Calculated properties

## C vacancy with added H near the interface of nitrided SiO2 on the polar faces of 4H-SiC, 3.8 Å into the 4H-SiC from interface 1, the Si face, (0001), of 4H-SiC against nitrided SiO2
r²SCAN results
remark: one site in one model; the passivant doesn't stay bonded at the defect; the defect moves or rebonds away from this site; the same calculation in HSE06 missed its lab check
(0/-1) charge transition level above the VBM of 4H-SiC: 1.98 eV